- amorphous HfO2 with 6.7 OH/nm², reaction O-[C6H15Si]* + HfCl4 → O-HfCl3* + [C6H15Si]Cl at a full inhibitor layer of butyl(dimethylamino)dimethylsilane (bound by SiMe2(nBu)(NMe2) + H* → SiC6H15* + C2H7N; 2.5 per nm²), A = 1.19 nm² per cell: rev-vdW-DF2//r2SCAN+rVV10 (remark: not checked against measurements; one patch of a glass that a learned potential made) transition-state level, with the zero of energy at the separated reactants 1.65 eV, activation barrier relative to the adsorbed state 2.12 eV, E(adsorbed products) − E(separated reactants) -0.43 eV, reaction energy from the separated reactants to the separated products -0.17 eV